First-principles data

InGa3PSb2As (Pmm2) by r²SCAN+D3(BJ)-ATM → volume 26.1 A^3/atom
Al4CuIr2 (R-3m, No. 166), +0.75% shear strain between [1-100] and [11-20] by r²SCAN → mean density of states in a window of roughly ±0.2 eV centred on E_F 0.232 states/eV per atom, strain energy 0.213 meV per atom, shear stress τ 0.625 GPa
GaSbO4 (P21/c) by MACE-MPA-0 (machine-learned potential) → volume 11.2 A^3/atom
HgZn2S3 (Imm2) by vdW-DF3-opt2 → E_form -0.67 eV/atom